Computed values

We ran r²SCAN+rVV10 on a Co adatom on bare NiAl(110) (adsorbed without reacting with the surface) (remark: this method missed its lab check) and found that its binding energy against the free atom (positive if bound) is 3.65 eV.
When a (130) slab of orthorhombic scandium monosilicide (Cmcm) (outer planes as cut: Sc/Sc/Si/Si at depths of 0.0/0.4/0.8/2.1 Å, axes: 4.0 × 9.9 × 3.7 Å) is calculated with rev-vdW-DF2 (remark: not checked against measurements), the work function is 3.6 eV.
We ran PBEsol on Cu self-diffusion in bulk Cu (remark: the same calculation in r2SCAN missed its lab check) and found that its activation energy including any defect formation is 2.07 eV.
When charge-compensated Nd-doped tetragonal HfO2 (P42/nmc) with Nd on 6.25% of cation sites and vacancies on 1.56% of O sites (in-plane lattice fixed to the polar phase's (111) plane at -2% biaxial strain, most stable orientation of this phase, one Hf30Nd2O63 special quasirandom structure) is calculated with LDA (remark: not checked against measurements; the tetragonal cell is distorted, and is tetragonal only on average), the shortest edge of the pseudocubic cell is 5.030 Å, the middle edge of the pseudocubic cell is 5.044 Å and the longest edge of the pseudocubic cell is 5.099 Å.
When a C atom (bonded to H, O and 2 C; one of 4 alike) of intact adsorbed Hf(OiPr)4 on SiO2(101) (α-cristobalite, single SiOH: 4.9 nm⁻²) (areal coverage of 0.61 per square nanometer) is calculated with r²SCAN ΔSCF on r²SCAN+rVV10 geometries (remark: not checked against measurements; at best metastable, as a reacted form is lower), the core-level C 1s binding-energy shift (relative to C bonded to H, O and 2 C in gaseous Hf(OiPr)4) is -0.16 eV, the initial-state part of the C 1s shift (relative to C bonded to H, O and 2 C in gaseous Hf(OiPr)4) is 0.32 eV and the final-state (screening) part of the C 1s shift (relative to C bonded to H, O and 2 C in gaseous Hf(OiPr)4) is -0.48 eV.
We ran r²SCAN+rVV10 on the removal of one surface atom as RuO2Cl2(g) on Ru(0001), with a quarter layer of O in hcp hollows (2×2), after adsorbing 4.0 Cl per nm² (1.01 nm² cell) (remark: not checked against measurements; a rebuilt layer, which a real surface needn't reach; an upper bound) and found that its removal energy (at the easiest site found, with any ligands taken from the surface) is 9.42 eV.
We ran r²SCAN+rVV10 on the band of the antisymmetric deformation of CH3 bonded to Si (4 modes per cell) at the reacting site after the step N-H* + SiMe3(NMe2) → N-SiMe2(NMe2)* + CH4 on β-Si3N4(0001) functionalized with NH2 at 6.0/nm² and NH at 6.0/nm² (slab model with a cell area of 1.5 nm²) (remark: not checked against measurements; the product may have lower forms) and found that its infrared intensity (per cell, field normal to the surface) is 1.3 km/mol.
When atomic Mo overlayer on the Si-terminated (112) plane of MoSi2 with tetragonal crystal structure (periodic surface cell of 1.24 square nanometres) is calculated with r²SCAN+rVV10//rev-vdW-DF2 (remark: not checked against measurements; the surface itself rearranges; at best metastable in rev-vdW-DF2; lies above a mixture of thinner and denser layers in rev-vdW-DF2; may be far too high, as forms that rebuild the surface were set aside), the mean formation energy per adsorbate (12.9 per nm², against Mo(s)) is 0.68 eV.
When the reaction Si-F + H2 → Si-H + HF of one molecule with one Si-F bond in FSG (SiOF) with 7 at.% F (modeled as Si36F8O68) (at one 1.59 Å bond picked for a low transition state, with the attacked Si bonded to F at 1.59, O at 1.61, O at 1.61 and O at 1.61 Å, and the leaving F to 1 Si, before the molecule comes) is calculated with r²SCAN+rVV10 (remark: the glass is a bond-switching model), the Bader charge of the attacked Si is 3.27 e and the Bader charge of the leaving F is -0.85 e.
We ran LAK on r²SCAN geometries on an O atom (bonded to 2 In, 1 Ga and 1 Zn; 3.28 Å from the defect) at interstitial H (charge -1; as a hydroxyl; nearest metals Ga at 2.3 Å, In at 2.5 Å, In at 2.7 Å, In at 2.9 Å and Zn at 3.2 Å) in amorphous In-Ga-Zn oxide (In:Ga:Zn = 2:2:1) (remark: such values missed their lab check; a learned potential made the glass; metals trap two of the electrons, and in HSE06 such forms are almost never as stable as charge +1) and found that its quadrupole coupling C_Q of ¹⁷O is 3.34 MHz.
When monoclinic (P21/c) Hf0.5Zr0.5O2 with Ce on 3.12% of the cation sites (stress-free, one quasi-random Zr16Hf15CeO64 cell) is calculated with r²SCAN+rVV10 (remark: not checked against measurements), the Hill bulk modulus is 173 GPa and the Hill shear modulus is 96 GPa.
We ran PBE0-D3(BJ)//ωB97X-D3(BJ) on the gas-phase reaction Hf(CH3)2Cp2 + cyclo[OSiH2OSiH2OSiH2] → Hf(OSiH2OSiH2OSiH2(cyclo[CHCHCHCHCH]))(CH3)2Cp (second reactant: a molecular model of a siloxane ring of three Si; surface modeled: silica) (remark: not checked against measurements; another of the model's groups binds in the highest saddle, which may lie too low) and found that its activation enthalpy at 298 K (from separated reactants, singlet path) is 148.5 kJ/mol.
When gaseous Al(nPr)Cl2 (name: dichloro(propyl)aluminium) is calculated with ωB97M-V//ωB97X-D3(BJ), the vertical ionization energy is 10.38 eV and the adiabatic ionization energy is 9.35 eV.
When a substitutional ruthenium impurity at the silicon site in 3C-carborundum (F-43m) (lowest formation energy configuration for each q) is calculated with r2SCAN (remark: not checked against measurements), the transition level above valence band (+1/0) is 0.54 eV, the pressure coefficient of the transition level's height above the valence band (+1/0) is 5 meV/GPa and the pressure coefficient of the transition level's depth below the conduction band (+1/0) is -7 meV/GPa.
When an isolated pair of neutral Ti and Lu atoms (lowest electronic state found, head-on collision, by centre-of-mass energy) is calculated with scalar-relativistic ωB97M-V (remark: not checked against measurements), the distance of closest approach (at 1 eV) is 2.025 Å, the distance of closest approach (at 3 eV) is 1.812 Å, the distance of closest approach (at 10 eV) is 1.560 Å, the distance of closest approach (at 30 eV) is 1.322 Å, the distance of closest approach (at 100 eV) is 1.055 Å and the distance of closest approach (at 300 eV) is 0.832 Å.
When a C atom (bonded to 3 H and Si; one of 3 alike) of intact adsorbed SiMe3(OEt) on amorphous Al2O3 with a surface OH density of 7.2 nm⁻² (areal coverage of 0.90 per square nanometer) is calculated with r²SCAN on r²SCAN+rVV10 geometries (remark: one small patch, and a learned potential made the glass; the surface is metastable, as it has a lower form), the Bader charge of C (ground state) is -0.68 e, the Bader charge of C (with the core hole, counting its charge) is -1.41 e, the adsorbate's gain of Bader electrons with the core hole (which overstates the charge transfer) is 0.07 and the range of the initial-state C 1s shifts over the like atoms (highest less lowest) is 0.26 eV.
When chlorine transfer from adsorbed SiCl2N(C(CH3)(NCH3))(CH3) to the Ni/Si-terminated NiSi(111) surface leaving adsorbed SiClN(C(CH3)(NCH3))(CH3) is calculated with optB88-vdW//rev-vdW-DF2 (remark: not checked against measurements), the reaction energy (each species adsorbed separately) is -0.22 eV.
When an In atom (neighbours O at 2.07, 2.14, 2.20 and 2.21 Å; H at 1.81 Å; nearest metal Zn at 2.94 Å; 1.81 Å from the defect) at interstitial H (charge -1; as H on metal; nearest metals In at 1.8 Å, Zn at 2.3 Å, Zn at 2.6 Å, Zn at 2.7 Å and In at 3.2 Å) in amorphous In-Zn oxide (In:Zn = 1:1) is calculated with LAK ΔSCF on r²SCAN geometries (remark: not checked against measurements; a learned potential made the glass; usually not the lowest form at this charge; without the cell's charged background, about 0.2 eV higher per unit of positive charge), the core-level In 3d binding-energy shift (relative to its element's mean in the defect-free film) is -0.47 eV.
When MoCl5 adsorbed on a full inhibitor layer of butanethiol (bound by BuSH → C4H9S* + ½ H2; 6.1 per nm²), less one molecule per cell, on bare cobalt(0001) (1.47 nm² periodic slab model) is calculated with optB88-vdW//r²SCAN+rVV10 (remark: not checked against measurements; the adsorbed precursor has a lower state, perhaps behind a barrier; the adsorbed precursor is ionized, so this holds only at about one per cell), the molecular adsorption energy (negative if bound) is -1.63 eV.
We ran r²SCAN+rVV10 on the Pt(001)/P4mm-BaTiO3(001)/Pt(001) junction in short circuit (17 cation planes thick, ending in TiO2, fcc Pt strained to fit the film, abrupt single-domain model) (remark: not checked against measurements; carriers spilled into the film in r2SCAN+rVV10, so barriers and fields reflect a pinned band edge, not the interface) and found that its out-of-plane electric field in the film (negative if it opposes the polarization) is -1.9 MV/cm.
We ran RPBE//r²SCAN+rVV10 on the reaction SiMe2(NMe2)2 → SiMe2(NMe2)* + NMe2* (dissociative adsorption) on TiN(100) surface without adsorbates (1.16 nm² simulation cell) (remark: not checked against measurements; its electronic state is in doubt) and found that its adsorption energy before reaction (negative if bound) is 0.90 eV and its reaction energy (from the separated reactants to the product, at the best site found) is 0.81 eV.
When a single Mo adatom at a type-A step edge (square microfacet) of Ir(111) is calculated with transition-state theory on RPBE with r²SCAN+rVV10's prefactor (remark: the same calculation in r2SCAN+rVV10 missed its lab check on barriers), the rate per path of hopping along the step's foot (25 °C) is 1.2e-07 s⁻¹, the rate per path of hopping along the step's foot (100 °C) is 0.0011 s⁻¹, the rate per path of hopping along the step's foot (250 °C) is 41 s⁻¹ and the rate per path of hopping along the step's foot (400 °C) is 14000 s⁻¹.
When polar orthorhombic Hf0.5Zr0.5O2 (Pca2₁) with N on 6.25% of anion sites, charge-compensated by vacancies on 3.12% of O sites (0 GPa, Hf16Zr16O58N4 quasirandom supercell, single configuration) is calculated with HSE06 (remark: not checked against measurements), the Hill bulk modulus is 213 GPa and the Hill shear modulus is 102 GPa.
When gaseous P(NH2)2 (name: diamidophosphorus) is calculated with ωB97X-D3(BJ), the Hirshfeld charge on the P atom is 0.07 e, the Hirshfeld charge on each amido ligand is -0.04 e, the Hirshfeld spin population on the P atom is 0.74 and the Hirshfeld spin population on each amido ligand is 0.13.
When the reaction Ti(CH3CH(CH3)O)* → Ti(CH3C(CH3)O)* + H* on Al-terminated Al3Ti(110) is calculated with rev-vdW-DF2 (remark: this method missed its lab check; the barrier may be too low, as DFT didn't follow the whole path), the activation barrier from the adsorbed reactant is 0.82 eV.
When B on Hf's site in HfZrO4 (P21) (an ordered alloy) is calculated with r2SCAN, the unpaired electrons (charge +3) is 0.0, the unpaired electrons (charge +2) is 1, the unpaired electrons (charge +1) is 0.0, the unpaired electrons (charge -1) is 0.0 and the local moment on the B atom (charge +2, in its PAW sphere) is -0.01 μB.
We ran r2SCAN on cubic calcium difluoride (Fm-3m) (fluorite structure, (001)[100] shear, other stress components relaxed) and found that its strain normal to the plane (at 21% shear strain) is 0.8 %.
When the addition of neutral HF to [B(OH)3] yielding [BF(OH)2(H2O)] in aqueous medium is calculated with r²SCAN-D4/SMD//B3LYP-D4 with 12 explicit outer waters (remark: not checked against measurements, and ωB97M-V/SMD's mean absolute error on binding constants is 1.8 log units), the log10 of the equilibrium constant at 25 °C is 0.7.
When the gas-phase dissociation MeNO2 → CH2NO2 + H (parent molecule: nitromethane) is calculated with r²SCAN-D4//ωB97X-D3(BJ) (remark: not checked against measurements), the bond dissociation energy at 0 K is 4.04 eV.
When the gas-phase dissociation Ir(hfac)(C2H4)2 → Ir(hfac)(C2H4) + C2H4 (hfac: hexafluoroacetylacetonato) is calculated with B2GP-PLYP-D3(BJ)//ωB97X-D3(BJ) (remark: not checked against measurements), the bond dissociation energy at 0 K is 2.58 eV.
When gaseous In(CH2Ph)Cl2 (name: (benzyl)dichloroindium) is calculated with binary-encounter-Bethe (BEB) theory on Hartree-Fock orbitals with an ωB97M-V threshold (remark: not checked against measurements), the total electron-impact ionization cross section at 10 eV is 0.313 Å², the total electron-impact ionization cross section at 12 eV is 1.05 Å², the total electron-impact ionization cross section at 15 eV is 3.59 Å², the total electron-impact ionization cross section at 20 eV is 8.82 Å², the total electron-impact ionization cross section at 30 eV is 16.2 Å² and the total electron-impact ionization cross section at 50 eV is 22.7 Å².
When the reaction SiCl2* → SiCl* + Cl* on Si-terminated ZrSi2(021) (axes c < a < b) is calculated with rev-vdW-DF2 (remark: the saddle is mainly another motion than the bond's breaking), the Si-Cl distance in the transition state (breaking bond) is 2.30 Å, the magnitude of the transition state's imaginary frequency (rigid slab) is 20 cm-1, the net Bader charge on the adsorbate in the transition state is -0.46 e and the zero-point correction to the forward barrier is -0.01 eV.